When the C_i-H_i associate in 4H-silicon carbide (space group P63mc, no. 186) (4H polytype, charge 0, Cs symmetry, local vibrational mode: the 7th highest of 7, in a phonon gap) is calculated with r2SCAN, the fraction of the mode's kinetic energy localized on the defect's C atom is 0.32, the higher of the kinetic energy distribution (KED) fractions for the 2 silicon atoms 1.81 Å from the defect's carbon is 0.11, the lower of the kinetic energy distribution (KED) fractions for the 2 silicon atoms 1.81 Å from the defect's carbon is 0.11, the fractional contribution to the mode kinetic energy from one C neighbor 1.40 Å from the defect's C is 0.10, the fraction of the mode's kinetic energy on a nearby Si atom (larger contribution of 2 such atoms) is 0.10 and the squared amplitude of the normalized mass-weighted eigenvector on a nearby Si atom (smaller value of 2 such atoms) is 0.03.

When the S_N-N_i associate in wurtzite gallium nitride (space group P63mc, no. 186) (charge 0, Cs symmetry, local vibrational mode: the 2nd highest of 4) is calculated with r2SCAN, the fraction of the mode's kinetic energy localized on the defect's N atom is 0.78, the higher of the kinetic energy distribution (KED) fractions for the 2 gallium atoms 1.87 Å from the defect's nitrogen is 0.03, the lower of the kinetic energy distribution (KED) fractions for the 2 gallium atoms 1.87 Å from the defect's nitrogen is 0.03 and the angle of the mode eigenvector to the crystallographic c axis at the defect's nitrogen atom is 90 deg.

When the C_O-Lu_Hf associate in monoclinic hafnium oxide (charge 0, at a 3-fold site of O, C1 symmetry, local vibrational mode: the only one) is calculated with r2SCAN, the fraction of the mode's kinetic energy localized on the defect's C atom is 0.73 and the normalized kinetic energy distribution (KED) weight in the mode for a neighboring O atom 1.48 Å away from the defect's C is 0.20.

When a vacancy of Si next to interstitial H in diamond cubic Si (space group Fd-3m) (charge +1, C3v symmetry, local vibrational mode: the 2nd highest of 2, a bend or wag of H across its bond to Si, 2-fold degenerate) is calculated with r2SCAN, the fraction of the mode's kinetic energy localized on the defect's H atom is 0.80 and the fraction of the mode's kinetic energy on a Si atom 1.48 Å from the defect's H atom is 0.09.